DFT results

| compound | space group | system | theory | result |
|---|---|---|---|---|
| InTlCl₆ (indium thallium chloride) | R3̄ | - | SOGGA11 | mean atomic volume 31 Å^3/atom |
| Sc2S2Te | Immm | - | PET-MAD-S 1.6 (machine-learned potential) | bulk modulus 53 GPa |
| Pb₄Mg₂Se₅Te | P3̄m1 | +2.4% equibiaxial strain in (112̄0) | DFT-HSE06 | mean atomic volume 28 Å^3/atom |
| Sc3BiN | Pm-3m | - | DFT-HSE06 | ΔEf -1.0 eV per atom |